α-alumina (space group R-3c, no. 167), Nb dopant on an Al site (NbAl), charge 0, spin 1, about C3 symmetry, nucleus: Al with 6 O at 1.84 to 2.00 Å, 3.49 Å from the atom with the most spin, mean of 3 alike | PBEsol on HSE06 geometries | ²⁷Al C<sub>Q</sub> -4.78 MHz | spin density integrated over the atom's Voronoi cell 0.005 electrons
AlN (aluminum nitride), Ta dopant on an Al site (TaAl), charge +1, spin 1/2, about Cs symmetry, nucleus: Al with 4 N at 1.87 to 1.91 Å, 3.03 Å from the atom with the most spin | DD-PBE0 on HSE06 geometries (remark: the sign means little, as η is near 1) | ²⁷Al C<sub>Q</sub> 4.67 MHz
monoclinic hafnium oxide, defect pair of a W dopant on a Hf site and an Al dopant on a Hf site (WHf–AlHf), charge -2, spin 3/2, about C1 symmetry, nucleus: Al with 6 O at 1.86 to 2.18 Å, part of the defect, 3.79 Å from the atom with the most spin | PBEsol on HSE06 geometries | ²⁷Al C<sub>Q</sub> 3.44 MHz | spin density integrated over the atom's Voronoi cell 0.006 electrons